DFT-PBE run on ordered Hg0.5Zn0.5Te (P3m1) finished: volume = 32.9 A^3/atom
r²SCAN+rVV10 run on Mn5FeSn2 (Amm2), in the unit cell of Mn5FeGe2 finished: theoretical E_gap = 0.00 eV